We ran DFT (r2SCAN) on Sb on Ta's site in amorphous Ta4N5 (mean over sites) (remark: a learned potential made the glass) and found that its QB(Sb) is 0.97 e, its Bader volume of Sb is 18.2 Å^3, its on-site magnetic moment of Sb is 0 Bohr magnetons and its nearest-neighbour distance from Sb is 2.07 Å.

We ran DFT (r2SCAN) on Sb diffusion by exchange with a vacancy in tungsten silicide (WSi2) (I4/mmm) (on the Si sublattice, in a pair with one Si vacancy) and found that its QTAIM (Bader) net atomic charge of Sb at the saddle point is -0.06 e, its m_Sb at the TS is 0 Bohr magnetons, its relaxation volume at the saddle point is 8.6 Å^3, its shortest Sb–W separation in the transition-state geometry is 2.65 Å and its shortest Sb–Si separation in the transition-state geometry is 2.67 Å.

When Sb_Ru substitutional defect in amorphous Ru70Ta30 (mean value over the sites sampled) is calculated with DFT (r2SCAN) (remark: a learned potential made the glass), the QB(Sb) is 0.00 e, the Bader volume of Sb is 17.4 Å^3, the on-site magnetic moment of Sb is 0 Bohr magnetons and the nearest-neighbour distance from Sb is 2.57 Å.

When a Sb-for-Si substitution in nickel monosilicide (NiSi) (Pnma) is calculated with DFT (r2SCAN), the net Bader charge of antimony is 0.38 e, the atomic magnetic moment of antimony is 0 Bohr magnetons, the V_rel is 10.7 Å^3, the shortest antimony-nickel distance is 2.41 Å and the shortest antimony-silicon distance is 2.79 Å.

When a substitutional Sb atom in columbium (Nb) (Im-3m) is calculated with DFT (r2SCAN), the net Bader charge of antimony is -1.09 e, the atomic magnetic moment of antimony is 0 Bohr magnetons and the shortest antimony-niobium distance is 2.94 Å.

We ran DFT (r2SCAN) on Sb migration by the interstitial mechanism in Ni2Si (Pnma) (axes b < a < c) and found that its QTAIM (Bader) net atomic charge of Sb at the saddle point is 0.24 e, its m_Sb at the TS is 0 Bohr magnetons, its relaxation volume at the saddle point is 34.0 Å^3, its shortest Sb–Ni separation in the transition-state geometry is 2.25 Å and its shortest Sb–Si separation in the transition-state geometry is 2.45 Å.

When a Sb-for-Ti substitution in Ti2CN (I4_1/amd) (ordered alloy) is calculated with DFT (r2SCAN), the net Bader charge of antimony is 2.16 e, the atomic magnetic moment of antimony is 0 Bohr magnetons, the V_rel is 6.8 Å^3, the shortest antimony-carbon distance is 2.15 Å and the shortest antimony-nitrogen distance is 2.16 Å.

When a Sb atom (in C4H10O2Sb; bonded to 2 O, and to Si of the surface) of the adsorbed product of the step Si-H* + Sb(OEt)3 → Si-Sb(OEt)2* + EtOH on Si(100)-(2×1) with two H atoms per dimer, one at each end (surface coverage 0.85 nm⁻²) is calculated with r2SCAN on r2SCAN+rVV10 geometries (remark: the product may have lower forms), the Q_Bader of Sb (ground state) is 1.25 e.

When Sb migration by the vacancy mechanism in V2N (P-31m) (on V's site, paired with a vacancy of V) is calculated with DFT (r2SCAN), the QTAIM (Bader) net atomic charge of Sb at the saddle point is -0.04 e, the m_Sb at the TS is 0 Bohr magnetons, the relaxation volume at the saddle point is 8.7 Å^3, the shortest Sb–N separation in the transition-state geometry is 2.24 Å and the shortest Sb–V separation in the transition-state geometry is 2.73 Å.